Computed values

We ran CCSD(T)//ωB97X-D3(BJ) on the gas-phase dissociation InH2(OEt) → InH2 + OEt (remark: not checked against measurements; a structure keeps a stray imaginary mode) and found that its BDE at 0 K is 3.44 eV.

When the gas-phase dissociation GeHMe2Cl → GeMe2Cl + H is calculated with B2GP-PLYP-D3(BJ)//ωB97X-D3(BJ) (remark: not checked against measurements), the BDE at 0 K is 3.47 eV.